Computed values

Compound; Symmetry; Functional; Electron DOS effective mass [m_e]; NC (300 K) [cm^-3]; Separation between the lowest conduction band and the next one of the same spin [eV]; Effective mass (holes) [m_e]; Valence band DOS mass [m_e]; Effective DOS Nv (T = 300 K) [cm^-3]
K2PbMnBr6; R-3; r2SCAN+U+rVV10; 2.1; 7.6e+19; 0.17; 2.6; 3.1; 1.3e+20